Compound, Case, Method, Result
aqueous [ZnCl3(H2O)]⁻, "tetrahedral, singlet", B3LYP-D4/C-PCM with no outer waters, O-H bond length of the most positive H 0.972 Å; zero-point energy 71.8 kJ/mol; coordination number of Zn 4
[Ru(C₅H₈NO₂)(H₂O)₄]2+ (solvent: water), "octahedral, doublet, ligand bound by 1 amine N and 1 carboxyl O; ligand, in any protonation state: L-prolinate", B3LYP-D4/C-PCM with no outer waters, O-H bond length of the most positive H 0.974 Å; zero-point energy 627.5 kJ/mol; coordination number of Ru 6